rev-vdW-DF2 predicts that O loss from adsorbed MoOCl₄ to give MoCl₄* and O* on β-Mo₂N(001) with Mo/N termination (remark: this method missed its lab check; it probably has a faster way to split) has an energy barrier for the surface reaction from the adsorbed initial state of 1.47 eV and an energy of the activated complex relative to the reactant in the gas phase of -4.83 eV. r2SCAN+rVV10//rev-vdW-DF2 predicts that loss of one H atom from adsorbed H₂O to the surface, forming OH* and H*, on Si-terminated TiSi₂ (C54) (111) (remark: the same calculation in rev-vdW-DF2 missed its lab check) has an energy barrier for the surface reaction from the adsorbed initial state of 0.64 eV and an energy of the activated complex relative to the reactant in the gas phase of 0.23 eV. RPBE//rev-vdW-DF2 gives the reaction IrO(chd)* → Ir(chd)* + O* on Ir(211) (chd: 1,3-cyclohexadiene) (remark: the saddle has no imaginary mode on a rigid slab) an energy barrier for the surface reaction from the adsorbed initial state of 0.41 eV. RPBE//rev-vdW-DF2 gives the dissociation step *Al(CH₃)₂ → *Al(CH₃) + *CH₃ on the (321) facet of Mo (remark: the top lies below the separated reactants or products) an energy barrier for the surface reaction from the adsorbed initial state of -0.01 eV. optB88-vdW//rev-vdW-DF2 predicts that Ti(C₂H₅)Cl₃(ads) → TiCl₃(ads) + C₂H₅(ads) on γ-TiAl(110) with Al termination (remark: the same calculation in rev-vdW-DF2 missed its lab check) has an energy barrier for the surface reaction from the adsorbed initial state of 0.69 eV. optB88-vdW//rev-vdW-DF2 predicts that the reaction Rh(MeCp)(chd)* → Rh(cyclo[C(CH2)CHCHCHCH])(chd)* + H* on Rh(111) (chd: 1,3-cyclohexadiene) (remark: the same calculation in rev-vdW-DF2 missed its lab check) has an energy barrier for the surface reaction from the adsorbed initial state of 0.45 eV and an energy of the activated complex relative to the reactant in the gas phase of -0.92 eV. r2SCAN+rVV10//rev-vdW-DF2 gives the surface reaction CH₂(a) → CH(a) + H(a) on the N termination of ε-TaN(10-11) (remark: the same calculation in rev-vdW-DF2 missed its lab check) an energy barrier for the surface reaction from the adsorbed initial state of 0.37 eV. rev-vdW-DF2 gives *CH₃CNC → *CH₂CNC + *H over Ru(10-15) (remark: this method missed its lab check) an energy barrier for the surface reaction from the adsorbed initial state of 0.52 eV. r2SCAN+rVV10//rev-vdW-DF2 gives the elementary step CNH* → NH* + C* on TaSi₂(10-12) with Si termination (remark: the same calculation in rev-vdW-DF2 missed its lab check; the barrier may be far too high, as the path may not begin at the reactant's lowest pose) an energy barrier for the surface reaction from the adsorbed initial state of 1.24 eV. rev-vdW-DF2 predicts that the reaction SiF2* → SiF* + F* on Si-terminated IrSi(011) (axes b < a < c) (remark: this method missed its lab check) has an energy barrier for the surface reaction from the adsorbed initial state of 0.45 eV and an energy of the activated complex relative to the reactant in the gas phase of -2.38 eV. rev-vdW-DF2 predicts that the reaction NiF* → Ni* + F* on Ni-terminated δ-Ni2Si(100) (axes b < a < c) (remark: this method missed its lab check; the saddle is mainly another motion than the bond's breaking) has an energy barrier for the surface reaction from the adsorbed initial state of 0.16 eV. rev-vdW-DF2 gives Cl atom transfer from adsorbed Nb(CH₃)Cl₂ to the Si-terminated NbSi₂(10-12) surface, leaving Nb(CH₃)Cl* (remark: this method missed its lab check; the surface itself rearranges) an energy barrier for the surface reaction from the adsorbed initial state of 0.52 eV. r2SCAN+rVV10//rev-vdW-DF2 predicts that CH₃CHCH₂(ads) → CH₃CHCH(ads) + H(ads) on Si-terminated PtSi(011) (axes b < a < c) (remark: the same calculation in rev-vdW-DF2 missed its lab check) has an energy barrier for the surface reaction from the adsorbed initial state of 1.70 eV and an energy of the activated complex relative to the reactant in the gas phase of -0.35 eV. r2SCAN+rVV10//rev-vdW-DF2 gives C₂H₂* → CHC* + H* on the Si-terminated tetragonal MoSi₂(112) surface (remark: the same calculation in rev-vdW-DF2 missed its lab check) an energy barrier for the surface reaction from the adsorbed initial state of 1.05 eV and an energy of the activated complex relative to the reactant in the gas phase of -1.54 eV. r2SCAN+rVV10//rev-vdW-DF2 predicts that the surface reaction CH₃CH₂CH₂CH₂_ads → CH₃CH₂CH₂CH_ads + H_ads on NiAl(110), Al/Ni termination (remark: the same calculation in rev-vdW-DF2 missed its lab check) has an energy barrier for the surface reaction from the adsorbed initial state of 0.70 eV. RPBE//rev-vdW-DF2 gives decomposition of adsorbed Al(CH₃)₂Cl to adsorbed Al(CH₃)Cl and adsorbed CH₃ on Al/Sc-terminated Al₃Sc(111) an energy barrier for the surface reaction from the adsorbed initial state of 0.58 eV and an energy of the activated complex relative to the reactant in the gas phase of -0.01 eV. rev-vdW-DF2 gives Cl atom transfer from adsorbed SiClF to the Si-terminated NiSi₂(111) surface, leaving SiF* (remark: this method missed its lab check) an energy barrier for the surface reaction from the adsorbed initial state of 0.25 eV. rev-vdW-DF2 predicts that the reaction cyclo[CCCH2CHCHCCHCH]* → cyclo[CCCH2CHCCCHCH]* + H* on Al/Ir-terminated IrAl(110) (remark: this method missed its lab check) has an energy barrier for the surface reaction from the adsorbed initial state of 1.09 eV. RPBE//rev-vdW-DF2 gives *Al(CH₃)₃Cl → *Al(CH₃)₃ + *Cl over Co(0001) (remark: a bond is so stretched that an adsorbate may be little more than its pieces; only an estimate, as no saddle converged; a reactant or product has no intact minimum) an energy barrier for the surface reaction from the adsorbed initial state of 0.17 eV. RPBE//rev-vdW-DF2 predicts that *CH₃C(CH)CH₃ → *CH₃C(C)CH₃ + *H over Ni(111) has an energy barrier for the surface reaction from the adsorbed initial state of 0.26 eV. optB88-vdW//rev-vdW-DF2 predicts that the reaction WH(Cp)* → WH* + (Cp)* on W(110) (remark: the same calculation in rev-vdW-DF2 missed its lab check) has an energy barrier for the surface reaction from the adsorbed initial state of 0.72 eV. RPBE//rev-vdW-DF2 predicts that RhCl(CO)₂* ⟶ Rh(CO)₂* + Cl* at the Si-terminated (011) facet of RhSi (MnP structure type, lattice constants b < a < c) (remark: it probably has a faster way to split) has an energy barrier for the surface reaction from the adsorbed initial state of 0.06 eV and an energy of the activated complex relative to the reactant in the gas phase of -1.94 eV. RPBE//rev-vdW-DF2 predicts that SiBr₂CH₃* dissociation to SiBrCH₃* + Br* over Si-terminated TiSi(210) (lattice constants b < c < a) has an energy barrier for the surface reaction from the adsorbed initial state of 0.08 eV. optB88-vdW//rev-vdW-DF2 predicts that the surface reaction CH₂NH₂_ads → CHNH₂_ads + H_ads on NiSi(111), Ni/Si termination (remark: the same calculation in rev-vdW-DF2 missed its lab check) has an energy barrier for the surface reaction from the adsorbed initial state of 1.31 eV.